DFT results

Compound & Symmetry & Functional & Absorption of a small sphere in water (400 to 700 nm) [μm²/μm³] & Absorption of a small sphere in water (700 to 1350 nm) [μm²/μm³] \\
\hline
Co3TeO8 & R-3m & r2SCAN+U+rVV10 & 1.8 & 1.9 \\
AuGaSi & C2/m & r2SCAN & 13 & 4.3 \\